First-principles data

DFT (r2SCAN) gives monoclinic Rb2Zn2O3 (C2/m, monoclinic) a mean atoms-in-molecules (AIM) basin volume for Rb of 23.4 Å³, a mean atoms-in-molecules (AIM) basin volume for Zn of 11.0 Å³ and a mean atoms-in-molecules (AIM) basin volume for O of 15.3 Å³.
DFT (r2SCAN) gives cubic TmPtSb (F-43m, cubic) a Sb 5p electron count per atom (filled states) of 3.6 and a band center ε_5p − E_VBM of occupied Sb states of -3.72 eV.
DFT (r2SCAN) gives monoclinic PdAsO4·H2O (C2/c, monoclinic) an electron mass 3° off the [101] direction of 1.8 m_e, an electron effective mass along [010] of 20 m_e and an electron mass 7° off the [10−1] direction of 33 m_e.
r2SCAN+rVV10 predicts that hexagonal SnNbTe2 (P-6m2, hexagonal) has a mean atoms-in-molecules (AIM) basin volume for Sn of 33.8 Å³, a mean atoms-in-molecules (AIM) basin volume for Nb of 15.8 Å³ and a mean atoms-in-molecules (AIM) basin volume for Te of 31.5 Å³.
r2SCAN+rVV10 gives orthorhombic BiIn2Te3 (Immm, orthorhombic) a plasma frequency of 4.30 eV, a Fermi-surface rms average of vF of 6.76 ×10⁵ m/s, a ρλ of 19.9 ×10⁻¹⁶ Ω m², a min. plasma freq. of 3.95 eV, a largest principal plasma frequency of 4.78 eV and a resistivity × MFP along the best axis of 17.0 ×10⁻¹⁶ Ω m².
DFT (r2SCAN) gives monoclinic Tl2PbRuF8 (P2/m, monoclinic) an electron band mass of 37.00 m_e.
DFT (r2SCAN) predicts that orthorhombic La3Ir3Zn2 (Cmcm, orthorhombic) has an unscreened intraband plasma energy of 2.67 eV, a lowest of the three principal unscreened plasma energies of 2.32 eV, a lowest plasmon energy of 13.02 eV, an opaque-surface solar absorptance α_sol of 42 %, a T_lum (film thickness 10 nm) of 19 % and a spectral width of the hyperbolic regime of 0.00 eV.
r2SCAN+rVV10 gives Cu2ScTe3 (P21/m) an average Cu Bader charge of 0.04 e, an average Sc Bader charge of 1.61 e and an average Te Bader charge of -0.56 e.
DFT (r2SCAN) predicts that tetragonal NbPt12Ga3 (P4/mmm, tetragonal) has a Nb 4d partial density of states at the Fermi level per eV per Nb atom of 0.18, a Pt 5d partial density of states at the Fermi level per eV per Pt atom of 0.58, a Ga 4s partial density of states at the Fermi level per eV per Ga atom of 0.036 and a Ga 4p partial density of states at the Fermi level per eV per Ga atom of 0.083.
r2SCAN shifted to the HSE06 gap predicts that orthorhombic Ra2HgF6 (Immm, orthorhombic) has an optical absorption edge at 1 μm⁻¹ (direct transitions only) of 5.40 eV, a theoretical excess of the optical onset over the energy gap of 0.52 eV, an optical absorption edge at 10 μm⁻¹ (direct transitions only) of 5.80 eV, an absorption coefficient at 589 nm from direct transitions of 0.00 per μm and a limiting efficiency of a 0.5-micrometre-thick solar cell based on the direct absorption spectrum of 0.0 %.
DFT (r2SCAN) gives hexagonal Sc3Zr3MnTe2 (P-62m, hexagonal) an intensity reflection coefficient at 450 nm of 44 %, an intensity reflection coefficient at 550 nm of 47 %, an intensity reflection coefficient at 633 nm of 50 % and an intensity reflection coefficient at 650 nm of 50 %.
DFT (r2SCAN) gives monoclinic YZrCu (C2/m, monoclinic) a heat of formation of -0.09 eV atom⁻¹.
DFT (r2SCAN) predicts that orthorhombic LiNpTiS4 (Imma, orthorhombic) has a Np 6d electron count per atom (filled states) of 2.1, a Np 5f electron count per atom (filled states) of 4.1, an occupied Np 5f band center relative to the Fermi level of -0.78 eV, a Ti 3d electron count per atom (filled states) of 2.6, an occupied Ti 3d band center relative to the Fermi level of -3.37 eV and a S 3p electron count per atom (filled states) of 4.7.
DFT (r2SCAN) predicts that Y6C2Te3S (C2/m) has a heat of formation of -1.40 eV atom⁻¹.
r2SCAN+rVV10 shifted to the HSE06 gap predicts that triclinic C26H30N12O8 (P-1, triclinic) has a refractive index n at 38° from [010] (λ = 589 nm) of 1.49, a refractive index at 589 nm at 37° to the c axis of 1.85 and a principal refractive index at 589 nm (47° from a) of 1.91.
DFT (r2SCAN) predicts that tetragonal Ca2Au4ZnSn3 (P-4m2, tetragonal) has an imaginary part of the interband dielectric function at 0.5 eV of 67, an imaginary part of the interband dielectric function at 0.75 eV of 39, an imaginary part of the interband dielectric function at 1 eV of 19, an imaginary part of the interband dielectric function at 1.25 eV of 17, an imaginary part of the interband dielectric function at 1.5 eV of 16 and an imaginary part of the interband dielectric function at 2 eV of 15.
r2SCAN+U gives orthorhombic Ac3CoO6 (Cmc2_1, orthorhombic) a magnitude of the Co spin magnetic moment with spin-orbit coupling of 2.79 μ_B and a total spin mag. moment incl. SO coupling of 3.99 μB per formula unit.
DFT (r2SCAN) gives tetragonal Ag4TeS4 (I4/m, tetragonal) an unscreened intraband plasma energy of 2.68 eV, a lowest of the three principal unscreened plasma energies of 2.27 eV, a lowest plasmon energy of 1.97 eV, a width of the transparent region above the plasmon frequency of 0.00 eV, an opaque-surface solar absorptance α_sol of 63 % and a T_lum (film thickness 10 nm) of 58 %.
r2SCAN+rVV10 predicts that cubic Li3VS4 (P-43m, cubic) has a splitting of the top two valence bands of 0.01 eV.
r2SCAN+U predicts that monoclinic PbCuP2O7 (P2_1/c, monoclinic) has a nearest-neighbour bond length d(P–O) of 1.51 Å, a nearest-neighbour bond length d(Cu–O) of 1.94 Å and a nearest-neighbour bond length d(Pb–O) of 2.48 Å.
DFT (r2SCAN) predicts that rhombohedral Zr2Pt2Zn15 (R-3m, rhombohedral) has an EFG Vzz (Zr) of -3.58 ×10²¹ V/m², an asymmetry parameter η of the Zr EFG tensor of 0.00, a magnitude of CQ(Zr) of 15.3 MHz and a maximum zirconium nuclear quadrupole resonance (NQR) frequency of 4.58 MHz.
r2SCAN with spin–orbit coupling predicts that tetragonal MnPd5Sn (P4/mmm, tetragonal) has a spin contribution to the magnetization of 0.44 T.
r2SCAN+U gives cubic Sr2CoTiO6 (Fm-3m, cubic) a Co 3d electron count per atom (filled states) of 6.9, a band center ε_3d − E_VBM of occupied Co states of -4.02 eV, a Ti 3d electron count per atom (filled states) of 2.0, a band center ε_3d − E_VBM of occupied Ti states of -3.46 eV, an O 2p electron count per atom (filled states) of 5.1 and a band center ε_2p − E_VBM of occupied O states of -2.43 eV.
DFT (r2SCAN) gives triclinic Er2Zn(SO4)2(TeO3)2 (P-1, triclinic) a Te 5p electron count per atom (filled states) of 1.9, a band center ε_5p − E_VBM of occupied Te states of -3.89 eV, a S 3p electron count per atom (filled states) of 1.2, a band center ε_3p − E_VBM of occupied S states of -6.64 eV, an O 2p electron count per atom (filled states) of 4.9 and a band center ε_2p − E_VBM of occupied O states of -2.90 eV.